Calculated properties

We ran scalar-relativistic r2SCAN on a free pair of neutral aluminum and lanthanum atoms (most stable electronic state found, plus sign indicates excess positive charge on the La side) and found that its electric dipole moment μ(r = 0.6 Å) is 3.09 D, its electric dipole moment μ(r = 0.7 Å) is 3.63 D, its electric dipole moment μ(r = 0.8 Å) is 5.08 D, its electric dipole moment μ(r = 0.9 Å) is 5.85 D, its electric dipole moment μ(r = 1 Å) is 5.80 D and its electric dipole moment μ(r = 1.1 Å) is 5.04 D.
We ran r2SCAN ΔSCF on r2SCAN+rVV10 geometries on a C atom (in C2H5S; bonded to 2 H, C and S) of reacted EtSH (split into C2H5S (on Si) and H (on Si)) on bare Si(100), with buckled dimers (p(2×2)) (coverage 0.85 per nm²) (remark: its lab check passed, but had no case like this; other products may be lower) and found that its C 1s binding energy (referenced to the vacuum level of the adsorbate-free surface, calibrated to one measured line) is 290.19 eV.
We ran rev-vdW-DF2 on the band of the Si-O stretch of OH bonded to In and Si (mixed with the motion of the slab's own bonds; one mode per cell) at the reacting site after the step O-H* + InMe3 → O-InMe2* + CH4 on α-cristobalite SiO2(101) surface with 4.9 single silanol groups per nm² (A_cell = 1.6 nm²) (remark: not checked against measurements; the product may have lower forms) and found that its surface-normal component of the infrared intensity per cell is 56 km/mol.
We ran transition-state theory on r2SCAN+rVV10 on one Cl2 molecule in borophosphosilicate glass with three B and two P to 14 Si (modelled as Si28B6P4O75) (at one cell's bottleneck, in a ring of 8 Si, 1 P and 9 O atoms, centred 2.29 Å from the nearest atom of the undisturbed glass, closest contact Cl to O 2.68 Å) (remark: not checked against measurements; the glass is a bond-switching model; bonds of the glass change; a lower path may be missing; uncertain by an order of magnitude or more; a real film may be far more permeable) and found that its cell-specific log10 permeability (mol/(m s Pa), dilute gas, T = 200 °C) is -37.9, its cell-specific log10 permeability (mol/(m s Pa), dilute gas, T = 400 °C) is -31.4 and its cell-specific log10 permeability (mol/(m s Pa), dilute gas, T = 900 °C) is -24.8.
When the reaction N-H* + HfCp2Cl2 → N-Hf(C5H5)Cl2* + CpH (HfCp2Cl2 = dichlorobis(cyclopentadienyl)hafnium) on amorphous Si3N4 with 4.3×10¹⁴ cm⁻² NH2 and 4.3×10¹⁴ cm⁻² NH (slab cell with a surface area of 1.16 nm²) is calculated with HSE06-D3(BJ)//r2SCAN+rVV10 (remark: not checked against measurements; its edge-sharing tetrahedra may be unusually reactive; one patch of a glass that a learned potential made; the slab has a lower form), the reaction energy to the adsorbed products, relative to the separated reactants is -0.05 eV, the overall reaction energy, separated reactants to separated products is 0.43 eV, the ΔE_r for non-interacting reactants going to non-interacting products, with the surface annealed is -0.13 eV and the energy required to desorb the gaseous product is 0.48 eV.
We ran scalar-relativistic ωB97M-V on a free pair of neutral phosphorus and lanthanum atoms (lowest state found, E(AB) − E(A) − E(B)) (remark: not checked against measurements) and found that its two-body interaction energy at 2 Å separation is -2.401 eV and its two-body interaction energy at 2.2 Å separation is -3.764 eV.
When the Bi_{Ga} defect in β-gallia [C2/m] (4i Wyckoff site, 6 O neighbours, mean distance 2.00 Å) is calculated with G0W0@r2SCAN + r2SCAN relaxation energies (remark: spin-orbit coupling matters here, and is left out; the host's gap may be too narrow; not converged with the cell's size; not checked against measurements), the E(+1/+2) - E_VBM is 2.06 eV and the E(0/+1) - E_VBM is 2.26 eV.
When an O vacancy (charge +1; the missing O was bonded to 1 Ga and 2 Zn; nearest metals Zn at 1.8 Å, Zn at 2.6 Å, Ga at 3.5 Å, Zn at 3.6 Å and Zn at 3.6 Å) in amorphous InGaZnO4 is calculated with HSE06 (remark: not checked against measurements; a learned potential made the glass; it may ionize in a larger cell), the energy relative to the average of the two neighboring charge states (positive if this form is never stable) is 0.40 eV.
When thermal ALD of Ru on Ru(0001) from Ru(MeCp)2, then O3, then H2 (doses: 10 Pa for 2 s then 100 Pa for 10 s then 100 Pa for 10 s, with 5 s purges) is calculated with a mean-field microkinetic model on optB88-vdW//rev-vdW-DF2 (worse than guessing on published processes) (remark: this model missed its lab check; the model has no sink for the precursor's carbon, so any that stays limits growth; self-limited growth), the net per-cycle Ru growth at 200 °C is 0.24 atoms/nm², the net per-cycle Ru growth at 300 °C is 1.5 atoms/nm² and the net per-cycle Ru growth at 400 °C is 1.3 atoms/nm².
When the reaction Mo(PhEt)2* → Mo(cyclo[C(CHCH3)CHCHCHCHCH])(PhEt)* + H* on Mo(110) precovered with 4.6 CN per nm² (1.75 nm² cell, PhEt: ethylbenzene) is calculated with r2SCAN+rVV10//rev-vdW-DF2 (remark: the same calculation in rev-vdW-DF2 missed its lab check on clean surfaces' barriers; any barrier to entering the layer is left out), the apparent activation barrier, referenced to the gas-phase reactant is -1.48 eV.
We ran binary-encounter-Bethe (BEB) theory on Hartree-Fock orbitals with an ωB97M-V threshold on gaseous SiOI2 (name: diiodooxosilicon) (remark: not checked against measurements) and found that its Maxwellian electron-impact ionization rate coefficient at T_e = 2 eV is 3.7e-16 m³/s, its Maxwellian electron-impact ionization rate coefficient at T_e = 3 eV is 3.2e-15 m³/s, its Maxwellian electron-impact ionization rate coefficient at T_e = 5 eV is 2.1e-14 m³/s and its Maxwellian electron-impact ionization rate coefficient at T_e = 10 eV is 1e-13 m³/s.
When the gas-phase ion-pair formation e⁻ + MoCl5(NHtBu) → MoCl4(NHtBu)⁺ + Cl⁻ + e⁻ is calculated with PBE0-D3(BJ)//ωB97X-D3(BJ) (remark: not checked against measurements; the neutral has a lower form), the 0 K thermochemical threshold energy is 6.07 eV.